DD-r²SCAN run on alpha-Al₂O₃, C-Cl pair (C_Al–Cl_O), most favourable atomic arrangement for each defect charge (remark: not checked against measurements) finished: minimum principal component of the elastic dipole tensor for q = 0 (positive = expansive) = 14.9 eV, median of the three elastic dipole tensor eigenvalues for the defect with charge 0 (positive when the crystal tends to expand) = 18.5 eV, maximum eigenvalue of the elastic dipole tensor Pij for q = 0 (positive = expansive) = 26.5 eV
DFT-HSE06 run on monoclinic ZrO2 (P21/c), C on O's site next to Si on Zr's site, in its lowest form at each charge (remark: the supercell may bias an open shell's anisotropy; not checked against measurements) finished: lowest eigenvalue of the elastic dipole tensor in charge state +3, with the Fermi level at the VBM (positive for lattice expansion) = -2.7 eV, intermediate principal component of the defect elastic dipole in charge state +3, Fermi energy at the valence-band maximum, positive for a defect that expands the host = 0.4 eV, largest principal value of the elastic dipole tensor in charge state +3 with the Fermi level at the VBM (positive for lattice expansion) = 7.8 eV
DFT-HSE06 run on ferroelectric orthorhombic HfO₂, Sr-Ti pair (Sr_Hf–Ti_Hf), most favourable atomic arrangement for each defect charge (remark: the pair may not be bound; the supercell may bias an open shell's anisotropy; not checked against measurements) finished: lowest eigenvalue of the elastic dipole tensor in charge state -4, with the Fermi level at the VBM (positive for lattice expansion) = 17.3 eV, intermediate principal component of the defect elastic dipole in charge state -4, Fermi energy at the valence-band maximum, positive for a defect that expands the host = 30.0 eV, largest principal value of the elastic dipole tensor in charge state -4 with the Fermi level at the VBM (positive for lattice expansion) = 36.4 eV
DFT-HSE06 run on rutile GeO₂, Sn-vacancy pair (Sn_Ge–Va_Ge), most stable configuration on the diffusion path (remark: a rival form or path lies close; not checked against measurements) finished: lowest eigenvalue of the elastic dipole tensor in charge state -4, with the Fermi level at the VBM (positive for lattice expansion) = 21.7 eV, intermediate principal component of the defect elastic dipole in charge state -4, Fermi energy at the valence-band maximum, positive for a defect that expands the host = 27.2 eV, largest principal value of the elastic dipole tensor in charge state -4 with the Fermi level at the VBM (positive for lattice expansion) = 33.6 eV
DD-r²SCAN run on AlN, Hf-N pair (Hf_Al–Nᵢ), most favourable atomic arrangement for each defect charge (remark: not checked against measurements) finished: lowest eigenvalue of the elastic dipole tensor in charge state -2, with the Fermi level at the VBM (positive for lattice expansion) = 4.0 eV, intermediate principal component of the defect elastic dipole in charge state -2, Fermi energy at the valence-band maximum, positive for a defect that expands the host = 32.1 eV, largest principal value of the elastic dipole tensor in charge state -2 with the Fermi level at the VBM (positive for lattice expansion) = 39.5 eV
DD-r²SCAN run on α-quartz SiO₂, B-Na pair (B_Si–Naᵢ), most favourable atomic arrangement for each defect charge (remark: the supercell may bias an open shell's anisotropy; not checked against measurements) finished: lowest eigenvalue of the elastic dipole tensor in charge state +1, with the Fermi level at the VBM (positive for lattice expansion) = -4.5 eV, intermediate principal component of the defect elastic dipole in charge state +1, Fermi energy at the valence-band maximum, positive for a defect that expands the host = -1.5 eV, largest principal value of the elastic dipole tensor in charge state +1 with the Fermi level at the VBM (positive for lattice expansion) = 10.4 eV
DD-r²SCAN run on wurtzite ZnO (P63mc), Ag on Zn's site next to interstitial H, in its lowest form at each charge (remark: not checked against measurements) finished: minimum principal component of the elastic dipole tensor for q = 0 (positive = expansive) = 12.0 eV, median of the three elastic dipole tensor eigenvalues for the defect with charge 0 (positive when the crystal tends to expand) = 12.1 eV, maximum eigenvalue of the elastic dipole tensor Pij for q = 0 (positive = expansive) = 12.5 eV
DFT-HSE06 run on 4H-SiC (P63mc), Sc on Si's site next to interstitial H, in its lowest form at each charge (remark: not checked against measurements) finished: lowest eigenvalue of the elastic dipole tensor in charge state -2, with the Fermi level at the VBM (positive for lattice expansion) = 16.7 eV, intermediate principal component of the defect elastic dipole in charge state -2, Fermi energy at the valence-band maximum, positive for a defect that expands the host = 17.3 eV, largest principal value of the elastic dipole tensor in charge state -2 with the Fermi level at the VBM (positive for lattice expansion) = 20.6 eV
DD-r²SCAN run on wurtzite GaN (P63mc), F on N's site next to Fe on Ga's site, in its lowest form at each charge (remark: not checked against measurements) finished: lowest eigenvalue of the elastic dipole tensor in charge state +1, with the Fermi level at the VBM (positive for lattice expansion) = 6.9 eV, intermediate principal component of the defect elastic dipole in charge state +1, Fermi energy at the valence-band maximum, positive for a defect that expands the host = 10.7 eV, largest principal value of the elastic dipole tensor in charge state +1 with the Fermi level at the VBM (positive for lattice expansion) = 11.9 eV
DFT-HSE06 run on diamond cubic Si (Fd-3m), S on Si's site next to interstitial Cl, in its lowest form at each charge finished: minimum principal component of the elastic dipole tensor for q = 0 (positive = expansive) = 4.3 eV, median of the three elastic dipole tensor eigenvalues for the defect with charge 0 (positive when the crystal tends to expand) = 8.4 eV, maximum eigenvalue of the elastic dipole tensor Pij for q = 0 (positive = expansive) = 24.8 eV
DFT-HSE06 run on cubic Y₂O₃ (Ia3̄), F-Hf pair (F_O–Hf_Y), most favourable atomic arrangement for each defect charge (remark: the supercell may bias an open shell's anisotropy; not checked against measurements) finished: lowest eigenvalue of the elastic dipole tensor in charge state -1, with the Fermi level at the VBM (positive for lattice expansion) = -0.4 eV, intermediate principal component of the defect elastic dipole in charge state -1, Fermi energy at the valence-band maximum, positive for a defect that expands the host = 2.7 eV, largest principal value of the elastic dipole tensor in charge state -1 with the Fermi level at the VBM (positive for lattice expansion) = 7.2 eV
DFT-HSE06 run on sinoite (Si₂N₂O), Cr interstitial defect, most stable configuration on the diffusion path (remark: a rival form or path lies close; the supercell may bias an open shell's anisotropy; not checked against measurements) finished: lowest eigenvalue of the elastic dipole tensor in charge state +2, with the Fermi level at the VBM (positive for lattice expansion) = -11.2 eV, intermediate principal component of the defect elastic dipole in charge state +2, Fermi energy at the valence-band maximum, positive for a defect that expands the host = -6.2 eV, largest principal value of the elastic dipole tensor in charge state +2 with the Fermi level at the VBM (positive for lattice expansion) = -2.2 eV